First-principles data

Formula & System & Theory & Remark & Result \\
\hline
reaction Si2* → 2 Si* on Si-terminated NiSi2(111) & - & RPBE//rev-vdW-DF2 & an adsorbate's atoms are at most weakly bonded to each other & activation barrier relative to the adsorbed reactant 0.06 eV \\
m-HfO2 & complex formed by titanium at the hafnium position and carbon at the oxygen position, charge +4, at a 3-fold site of O, C1 symmetry, local vibrational mode: the 2nd highest of 3, mainly a stretch of O-C & HSE06 at r²SCAN's lattice & its lab check passed, but had no case like this & harmonic wavenumber 1211 cm-1 \\
InGaZnO4 (amorphous, low density, 5.53 g/cm³) & O atom (neighbours Ga at 1.81 Å (which has 4 O), Zn at 1.92 Å (4 O), In at 2.17 Å (4 O); 3.32 Å from the defect) at an O vacancy (charge 0; the missing O was bonded to 2 In and 1 Ga; nearest metals In at 1.5 Å, Ga at 1.7 Å, In at 2.5 Å, Zn at 3.2 Å and In at 3.5 Å) & LAK with a full core hole on r²SCAN geometries & such values missed their lab check; a learned potential made the glass & O K-edge XANES onset shift (same atom, with defect minus without) -0.08 eV; defect-induced shift of the same atom's O K-edge absorption centroid -0.16 eV \\
the gas-phase reaction IrCp(C2Me2)(CO) → IrCp(CO) + butyne & C2Me2: 2-butyne, butyne: 2-butyne & ωB97M-V//PBE0-D3(BJ) & not checked against measurements; a ground state's spin is unsure & bond dissociation enthalpy (BDE) at 298 K 230.8 kJ mol⁻¹; ΔG_rxn at 298 K and 1 bar 174 kJ mol⁻¹; ΔG_rxn at 500 K and 1 bar 135 kJ mol⁻¹; ΔG_rxn at 700 K and 1 bar 96 kJ mol⁻¹ \\
the reaction BBB* → B2* + B* on Al/Co-terminated CoAl(110) & - & harmonic transition-state theory on RPBE//rev-vdW-DF2 & the surface itself rearranges; the saddle has no imaginary mode on a rigid slab & log10 of the reverse rate constant in s⁻¹ at 300 °C, per site at unit coverages 10.2 \\
a-AlF3 & ligand transfer F* + Al(CH3)3 → CH3* + AlF(CH3)2, which hands CH3 to a top Al atom (originally bonded to 5 F), surface unit cell of 1.39 nm² & r²SCAN+rVV10 & not checked against measurements; one site of one small amorphous model & adsorption energy E_ads prior to reaction, with negative values for exothermic adsorption -1.15 eV; energy of reaction between the separated reactants and the separated products -0.22 eV; energy of reaction from the isolated reactants to the adsorbed products, without desorption -1.52 eV; desorption energy of the gaseous reaction product 1.30 eV \\
amorphous SiO2 with one OH group per six Si atoms (Si36O75H6 model) & reaction Si-OH + NH3 → Si-NH2 + H2O of one molecule with one Si-OH bond, at a representative 1.61 Å Si–O bond, with the attacked Si coordinated by 4 O, and the leaving O by 1 H and 1 Si at 125° to that bond & PBE0-D3(BJ) on r²SCAN+rVV10 geometries & the glass is a bond-switching model & theoretical band gap at Γ of the host cell before the molecule is added 8.26 eV; theoretical Eg(Γ) of the cell in the reactant complex 7.73 eV; theoretical Γ-point band gap of the cell at the transition state 7.05 eV; theoretical Γ-point band gap of the product supercell 6.80 eV \\
gas-phase dissociative electron attachment e⁻ + Ta(OMe)2 → Ta(OMe)⁻ + OCH3 & - & PBE0-D3(BJ)//ωB97X-D3(BJ) & not checked against measurements; a ground state's spin is unsure & reaction threshold energy from thermochemistry at 0 K 4.84 eV \\